Compound & Functional & Remark & Thermochemical reaction threshold ΔE(0 K) [eV] \\
\hline
gas-phase dissociative electron attachment e⁻ + SbCl2(NEtMe) → SbCl(NEtMe)⁻ + Cl & ωB97M-V//ωB97X-D3(BJ) & not checked against measurements & 1.92 \\
the gas-phase dissociative electron attachment e⁻ + Sn(allyl)Me3 → Sn(allyl)Me2⁻ + CH3 & CCSD(T)//ωB97X-D3(BJ) & not checked against measurements & 1.14 \\
gas-phase dissociative electron attachment e⁻ + LaCl2(OtBu) → LaCl2 + OtBu⁻ & B2GP-PLYP-D3(BJ)//ωB97X-D3(BJ) & not checked against measurements & 3.29 \\
the gas-phase dissociative electron attachment e⁻ + NbF5(OMe2) → NbF4(OMe2)⁻ (as loosely held pieces) + F & ωB97M-V//ωB97X-D3(BJ) & not checked against measurements & 4.35 \\
gas-phase dissociative ionization e⁻ + Al(NMe2)2 → Al(NMe2) + NMe2⁺ (rearranged) + 2 e⁻ & CCSD(T)//ωB97X-D3(BJ) & not checked against measurements & 7.75 \\
gas-phase ion-pair formation e⁻ + InPhCl2 → InPhCl⁺ + Cl⁻ + e⁻ & CCSD(T)//ωB97X-D3(BJ) & not checked against measurements & 7.25 \\
gas-phase dissociative electron attachment e⁻ + Te(OiPr)2 → Te(OiPr)⁻ + OiPr & PBE0-D3(BJ)//ωB97X-D3(BJ) & not checked against measurements & 0.50 \\
gas-phase dissociative electron attachment e⁻ + BCl3(NMe3) → BCl2(NMe3)⁻ (as loosely held pieces) + Cl & CCSD(T)//ωB97X-D3(BJ) & not checked against measurements & 4.82 \\